Calculated properties

NiAuAg6In4 (Cm); GGA-PBEsol; density of states within about 0.4 eV of the Fermi level 0.350 states/eV per atom
SrCuOSe (Cmcm); r²SCAN+rVV10; volume 20.0 Å³/atom